| compound | symmetry | method | result |
|---|---|---|---|
| SrSnSe2 | P2_1/c | HSE06 hybrid DFT | computed smallest direct band-gap energy Eg,dir 1.54 eV |
| LaCrAs2 | P4/nmm | DFT (PBE) | D_calc 6.56 g/cm3; energy relative to competing phases 86 meV atom⁻¹; energy of cohesion 4.37 eV atom⁻¹; DOS(EF) 0.47 per eV per atom |